First-principles data

Calculations on the reaction benzotriazole → C6H4N3* + H* (by N-H scission, with the H going to the surface's N) on bare TiN(100) surface (supercell area of 1.16 nm²) with r2SCAN+rVV10 (remark: not checked against measurements) yield a reaction energy before product desorption, relative to the separated reactants of -1.62 eV.
With HSE06-D3(BJ)//r2SCAN+rVV10, we obtain for the reaction Sn (adatom) + Sb (top layer) → Sn (top layer) + Sb (adatom) (an adatom's exchange into the top layer) on clean antimony-terminated silicon (001) surface, 2×1 (surface supercell of 2.36 nm²) (remark: not checked against measurements; the path was followed in a higher electronic state) a reaction energy ΔE of 0.78 eV.
With optB88-vdW//rev-vdW-DF2, we obtain for dissociation of cyclo[C(CH₂CH₃)(SiCl)CHCHCHCH]* into cyclo[C(CH₂CH₃)(Si)CHCHCHCH]* and Cl* on the Ru/Si-terminated (110) slab of CsCl-type RuSi (remark: not checked against measurements) an energy change of the surface reaction, each species adsorbed on its own of 0.74 eV.
Calculations on the surface reaction N(CH₃)₂_ads → CH₃NCH₂_ads + H_ads on C54-type TiSi₂(131) terminated by both Si and Ti atoms (axis convention a < b < c) with rev-vdW-DF2 (remark: not checked against measurements) yield an energy change of the surface reaction, each species adsorbed on its own of -0.03 eV.
With r2SCAN+rVV10//rev-vdW-DF2, we obtain for the reaction cyclo[CCCH2CCHCHCHCH]* → CH2CCHCHCHCHCC* on Si-terminated PtSi(011) (axes b < a < c) (remark: not checked against measurements) an energy change of the surface reaction, each species adsorbed on its own of -0.47 eV.
With optB88-vdW//rev-vdW-DF2, we obtain for the reaction RhCl(PF3)2* + Si* → Rh(PF3)2* + SiCl* on Rh(111) (remark: this method puts whole depositions too far uphill) an energy change of the surface reaction, each species adsorbed on its own of -0.15 eV.
With rev-vdW-DF2//r2SCAN+rVV10, we obtain for the reaction Hf(OtBu)4 → Hf(OtBu)3* + OtBu* (Hf(OtBu)4 = tetrakis(tert-butoxo)hafnium) at a full inhibitor layer of acetylacetone (enol) (bound by Hacac → C5H7O2* + ½ H2; 2.5 per nm²) on clean (0001) surface of ruthenium (supercell area of 1.57 nm²) (remark: not checked against measurements; the inhibitors move aside, over an unknown barrier) a reaction energy before product desorption, relative to the separated reactants of 0.24 eV.
Calculations on surface decomposition of C₂H₄* to CH₂CH* + H* on the Al termination of RuAl(100) with r2SCAN+rVV10//rev-vdW-DF2 (remark: not checked against measurements) yield an energy change of the surface reaction, each species adsorbed on its own of 0.63 eV.
With RPBE//rev-vdW-DF2, we obtain for the reaction MoO2Br2* + SiH3* → MoO2Br* + SiH3Br* on Si-terminated hexagonal MoSi2(10-11) (remark: this method puts whole depositions too far uphill) an energy change of the surface reaction, each species adsorbed on its own of 0.20 eV.
Calculations on the reaction MoCp2H2 → MoH(C5H5)2* + H* (MoCp2H2 = bis(cyclopentadienyl)dihydridomolybdenum) at a full inhibitor layer of acetylacetone (enol) (bound by Hacac → C5H7O2* + ½ H2; 2.7 per nm²) on clean (110) surface of tungsten (supercell area of 1.48 nm²) with r2SCAN+rVV10 (remark: not checked against measurements; other bonds change too; the inhibitors move aside, over an unknown barrier) yield a reaction energy before product desorption, relative to the separated reactants of 1.84 eV.
With ωB97M-V//r2SCAN+rVV10, we obtain for the reaction [C2H3O2]* + Hf(NMe2)4 → NMe2* + [C2H3O2]Hf(NMe2)3 (Hf(NMe2)4 = tetrakis(dimethylamido)hafnium) at a full inhibitor layer of acetic acid (bound by AcOH + OH* → C2H3O2* + H2O; 3.4 per nm²), less one molecule per cell, on non-crystalline SiO₂ with 4.1 surface OH groups per square nanometer (supercell area of 1.45 nm²) (remark: not checked against measurements; one patch of a glass that a learned potential made; the slab has a lower form) a reaction energy before product desorption, relative to the separated reactants of -1.69 eV and a ΔE, separated reactants → separated products of -0.67 eV.
With r2SCAN+rVV10, we obtain for the reaction [C11H19O2]* + HfCp(NMe2)3 → NMe2* + [C11H19O2]Hf(C5H5)(NMe2)2* (HfCp(NMe2)3 = (cyclopentadienyl)tris(dimethylamido)hafnium) at a full inhibitor layer of 2,2,6,6-tetramethyl-3,5-heptanedione (enol) (bound by Hthd → C11H19O2* + ½ H2; 1.3 per nm²) on clean (111) surface of copper (supercell area of 1.48 nm²) (remark: not checked against measurements; a product has no bond to the surface, and might desorb) a reaction energy before product desorption, relative to the separated reactants of -1.65 eV.
With r2SCAN+rVV10//rev-vdW-DF2, we obtain for the surface reaction CH₃CH(CH₃)CH₃_ads → CH₃CH(CH₂)CH₃_ads + H_ads on NiAl(110), Al/Ni termination (remark: not checked against measurements) an energy change of the surface reaction, each species adsorbed on its own of 0.57 eV.
Calculations on the reaction Si-H + H2 → Si-H + H2 of one molecule with one Si-H bond in hydrogenated amorphous silicon nitride (SiN:H) with 20% H (modelled as Si44N62H26) (at one 1.47 Å bond picked for a low product, with the attacked Si bonded to 1 H and 3 N, and the leaving H to 1 Si) with PBE0-D3(BJ) on r2SCAN+rVV10 geometries (remark: the same calculation in r2SCAN+rVV10 missed its lab check on reaction energies; the glass is a bond-switching model; an exchange, so it measures only a rearrangement of the glass) yield a ΔE_rxn (vs. free molecule + empty glass, by-product removed to the gas phase, negative = favourable) of 0.00 eV.
With rev-vdW-DF2, we obtain for CpH(ads) → Cp(ads) + H(ads) on Mo(110) (remark: not checked against measurements) an energy change of the surface reaction, each species adsorbed on its own of -0.68 eV.
With r2SCAN+rVV10, we obtain for the reaction Cl* + H* → HCl(g) (recombinative desorption) at the two atoms of one dimer (Si-Cl and Si-H) on otherwise clean Si₀.₂₅Ge₀.₇₅(001)-(2×1) coherently strained to Si (−3.0% strain) (surface supercell of 2.36 nm²) (remark: not checked against measurements; one random arrangement of the alloy) an E_rxn to fully separated products of 2.85 eV, a ΔE_rxn (adsorbed products, before desorption) of 2.42 eV and a desorption energy E_des (gaseous product) of 0.43 eV.
Calculations on the surface reaction AlH(CH₃)₂Cl_ads → Al(CH₃)₂Cl_ads + H_ads on RhAl(110), Al/Rh termination with RPBE//rev-vdW-DF2 (remark: this method puts whole depositions too far uphill; a bond is so stretched that an adsorbate may be little more than its pieces) yield an energy change of the surface reaction, each species adsorbed on its own of -0.02 eV.
With rev-vdW-DF2, we obtain for CH₃C(O)CHCHCHCH(ads) → CH₃C(O)CHCCHCH(ads) + H(ads) on the Ir(111) surface (remark: not checked against measurements) an energy change of the surface reaction, each species adsorbed on its own of -0.28 eV.
With HSE06-D3(BJ)//r2SCAN+rVV10, we obtain for the reaction O-H* + MoO2Cl2 → O-MoOCl2(OH)* on amorphous TiO2 with 4.1 OH per nm² (1.46 nm² cell) (remark: not checked against measurements; one patch of a glass that a learned potential made) a reaction energy before product desorption, relative to the separated reactants of -1.28 eV.
With r2SCAN+rVV10, we obtain for the etch step (*Si)SiF3 + F(g) → *Si• + SiF4(g) (F• breaking the last Si-Si back bond; once the site has reacted with 2 F2) on (100)-(2×1) Si₀.₅Ge₀.₅ with one F on each dimer atom (initial coordination shell of one Si at the site: 3 F at 1.56, 1.59 and 1.60 Å, 1 Si at 2.34 Å, supercell area 1.22 nm²) (remark: not checked against measurements; its electronic state is in doubt; one random arrangement of the alloy) a reaction energy from the separated reactants to the adsorbed products, before desorption of -4.70 eV and a desorption energy of the product molecule of 0.58 eV.
Calculations on the reaction [C4H10O3P]* + Ru(tmm)(CO)3 → [C4H10O3P]Ru(tmm)(CO)2* + CO (Ru(tmm)(CO)3 = tricarbonyl(trimethylenemethane)ruthenium) at a full inhibitor layer of butylphosphonic acid (bound by BuPO3H2 + OH* → PC4H10O3* + H2O; 1.4 per nm²) on W native oxide, modeled as a-WO₃ with 4.1 OH/nm² (supercell area of 1.46 nm²) with rev-vdW-DF2//r2SCAN+rVV10 (remark: not checked against measurements; may be too low, as electrons probably enter the slab's coarsely sampled conduction band; one patch of a glass that a learned potential made) yield a reaction energy before product desorption, relative to the separated reactants of 1.07 eV.
Calculations on Ta(NH₂)I₄* dissociation to Ta(NH)I₄* + H* over ε-TaN(10-11) with N termination with RPBE//rev-vdW-DF2 (remark: this method puts whole depositions too far uphill) yield an energy change of the surface reaction, each species adsorbed on its own of -0.89 eV.
With ωB97M-V//r2SCAN+rVV10, we obtain for the reaction NH2* + Hthd → thd* + NH3 (Hthd = 2,2,6,6-tetramethyl-3,5-heptanedione (enol)) on amorphous Si₃N₄ with 4.3×10¹⁴ cm⁻² NH₂ and 4.3×10¹⁴ cm⁻² NH (supercell area of 2.33 nm²) (remark: not checked against measurements; its edge-sharing tetrahedra may be unusually reactive; one patch of a glass that a learned potential made; the slab has a lower form) a ΔE, separated reactants → separated products of -0.63 eV.
Calculations on surface decomposition of CH₂CC* to CHCC* + H* on the Si termination of NbSi₂(10-12) with RPBE//rev-vdW-DF2 (remark: not checked against measurements; the surface itself rearranges) yield an energy change of the surface reaction, each species adsorbed on its own of -0.13 eV.